When the (100) surface of In4Bi3 in I-43d is calculated with r²SCAN+rVV10 (remark: perhaps lowered by a distortion), the surface formation energy is 0.55 J m-2.

When ScPt2Ge in Cmcm is calculated with isotropic Eliashberg theory in r²SCAN, the Tc (iso. Eliashberg, r2SCAN) is 0.1 K.

When the (11-20) surface plane of YAlSi in P63/mmc is calculated with DFT-r2SCAN, the surface formation energy is 1.10 J m-2.

When TiMo2C3 in P-3m1 is calculated with DFT-r2SCAN, the density is 7.46 g/cc, the energy relative to competing phases is 200 meV/atom, the atomization energy per atom is 6.75 eV atom⁻¹ and the N(EF) is 0.54 per eV per atom.

When AgZnAuSiTe4 in I-4 (temperature: 300, bands: hse06, carriers: electrons, doping: 19) is calculated with strained cells' stresses (r²SCAN+rVV10), the longitudinal modulus M passed to AMSET is 80 GPa.

When Ni4VO5 in I4/m is calculated with r²SCAN+U, the density is 6.46 g/cc and the energy relative to competing phases is 111 meV/atom.

When KCu2VTe4 in Ama2 (temperature: 600, bands: hse06, carriers: holes, doping: 19) is calculated with strained cells' stresses (r²SCAN+rVV10), the longitudinal modulus M passed to AMSET is 38 GPa.

We ran DFT-r2SCAN on LiAlWSiN4 in R3m and found that its K0 is 185 GPa.

When Cu3ScSe3 in R-3 is calculated with r²SCAN+rVV10, the density is 6.17 g/cc, the energy relative to competing phases is 23 meV/atom and the atomization energy per atom is 4.31 eV atom⁻¹. In the lab, Cu3ScSe3 (trigonal, P-3) shows a density of 6.5 g/cm³ (X-ray).

We ran DFT-r2SCAN on Ge2AsSe in R-3m and found that its rms Fermi velocity is 8.76 10⁵ m/s, its plasma frequency for light polarized along a is 7.56 eV, its unscreened plasma frequency along b is 7.56 eV and its plasma frequency along the c axis is 6.89 eV.

When the (201) surface of HfSF in P213 is calculated with DFT-r2SCAN, the surface formation energy is 0.25 J m-2.

When Mg4Ni6Ge2AsO16 in R-3m is calculated with r²SCAN+U, the K0 is 170 GPa.

When the (010) surface plane of Ca3Mg5Zn10 in Cc is calculated with DFT-r2SCAN, the E_vac − EF is 3.72 eV.

We ran Boltzmann equation in r²SCAN+rVV10 on LiCuAsP3 in P-1 (temperature: 300) and found that its lattice thermal conductivity (κxx + κyy + κzz)/3 at 300 K (r2SCAN, BTE) is 6.69 W/m-K, its lattice thermal conductivity along the least conductive direction at 300 K (BTE, r2SCAN) is 5.24 W/m-K, its r2SCAN Boltzmann-transport lattice thermal conductivity anisotropy (highest/lowest direction) at 300 K is 1.64, its mean phonon Γ/ω at 300 K (r2SCAN BTE) is 1.45 % and its fraction of the phonon thermal conductivity carried by interband tunneling at 300 K (r2SCAN BTE) is 1.93 %.

When Rb2ZnGaAs2Br in I-4m2 is calculated with DFT-HSE06, the theoretical Eg^dir is 0.28 eV.

We ran PBEsol, with independent particles on W2Re2CN in P-6m2 (gap: HSE06, wavelength: 365, period: 100, width: 30, height: 150) and found that its 365 nm refractive index (RI) of the film is 4.08 and its k_film(365 nm) is 2.65.

When NaBi4Mg2O4F9 in Cmc21 is calculated with HSEsol, the net magnetization is 0.00 Bohr magnetons per atom.

When chalcopyrite BeSiP2 is calculated with r²SCAN+rVV10, the K0 is 101 GPa.

We ran DFT-r2SCAN on LiAl2PN4 in Pmn21 (temperature: 300) and found that its κL along the highest-κ direction at 300 K (r2SCAN, BTE) is 81.29 W/m-K, its r2SCAN-BTE orientationally averaged lattice thermal conductivity at 300 K in the isotopically pure limit is 80.17 W/m-K, its relative weight of four-phonon processes in the scattering of heat-conducting phonons at 300 K (r2SCAN Boltzmann transport) is 2.5 %, its thermal-conductivity-weighted median phonon mean free path at 300 K from r2SCAN BTE calculations is 162.1 nm, its BTE-calculated LTC along the a axis at 300 K using r2SCAN is 73.96 W/m-K and its lattice contribution to the thermal conductivity along b at 300 K (Boltzmann transport, r2SCAN meta-GGA) is 81.29 W/m-K.

We ran DFT-r2SCAN on In4S3 in Cmc21 (temperature: 300) and found that its κL along the highest-κ direction at 300 K (r2SCAN, BTE) is 1.10 W/m-K, its r2SCAN-BTE orientationally averaged lattice thermal conductivity at 300 K in the isotopically pure limit is 0.68 W/m-K, its relative weight of four-phonon processes in the scattering of heat-conducting phonons at 300 K (r2SCAN Boltzmann transport) is 23.9 %, its thermal-conductivity-weighted median phonon mean free path at 300 K from r2SCAN BTE calculations is 8.1 nm, its BTE-calculated LTC along the a axis at 300 K using r2SCAN is 1.10 W/m-K and its lattice contribution to the thermal conductivity along b at 300 K (Boltzmann transport, r2SCAN meta-GGA) is 0.48 W/m-K.

When LuGaO3 in P63cm (temperature: 300) is calculated with Boltzmann equation in PET-MAD, on a structure that the potential relaxed and DFT didn't, the mean phonon thermal conductivity κph at 300 K from the Peierls-Boltzmann equation with a learned interatomic potential is 13.66 W/m-K, the κL along the highest-κL direction (BTE, MLIP, 300 K) is 15.69 W/m-K, the smallest eigenvalue of κ_lat (ML potential, phonon BTE, T = 300 K) is 12.64 W/m-K, the lattice thermal conductivity anisotropy ratio κ_max/κ_min at 300 K (BTE, machine-learned potential) is 1.24, the isotopically pure mean κL at 300 K (MLIP, BTE) is 13.77 W/m-K and the MLIP-predicted mean relative line width of the phonon modes at 300 K from the Peierls-Boltzmann equation is 1.95 %.

We ran vdW-DF3-opt2 on Na4Li2GeSbS2 in Pm and found that its density is 2.77 g/cc, its energy relative to competing phases is 99 meV/atom and its N(EF) is 0.24 per eV per atom.

We ran the Boltzmann equation for a metal (r²SCAN, scaled by Ziman's formula, with PBEsol's spin-orbit correction) on YTh3C2As2 in R-3m (spin-orbit: if heavy) and found that its phonon-limited resistivity at 77 K from the Ziman formula (r2SCAN, including any spin-orbit correction) is 14.03 μΩ-cm.

When SmLu3O6 in Ia-3 is calculated with DFT-r2SCAN, the density is 8.85 g/cc and the energy relative to competing phases is 18 meV/atom.